Crystal; System; Method; Remark; net spin magnetic moment in charge state +2 [μ_B]; Shortest Al–Al internuclear distance across the vacancy with defect charge q = +2 [Å]
O vacancy near the o-HfO2(100)/a-Al2O3 interface; 3.9 Å from interface 2 in a-Al2O3, coordinated by 3 Al; HSE06; one site in one model; 0.00; 3.07